Calculated properties

Compound & System & Theory & Remark & Result \\
\hline
gaseous cod & name: 1,5-cyclooctadiene & G0W0@ωB97X-D3(BJ)//ωB97X-D3(BJ) & not checked against measurements & IE of occupied level 15, numbered from the top with degenerate levels merged 21.7 eV; IE of occupied level 16, numbered from the top with degenerate levels merged 22.2 eV; IE of occupied level 17, numbered from the top with degenerate levels merged 24.4 eV; IE of occupied level 18, numbered from the top with degenerate levels merged 25.9 eV \\
gaseous SeCl(NHtBu) & name: (tert-butylamido)chloroselenium & G0W0@ωB97X-D3(BJ)//ωB97X-D3(BJ) & not checked against measurements & IE of occupied level 15, numbered from the top with degenerate levels merged 21.1 eV; IE of occupied level 16, numbered from the top with degenerate levels merged 22.7 eV; IE of occupied level 17, numbered from the top with degenerate levels merged 24.7 eV; IE of occupied level 18, numbered from the top with degenerate levels merged 25.4 eV; IE of occupied level 19, numbered from the top with degenerate levels merged 28.6 eV \\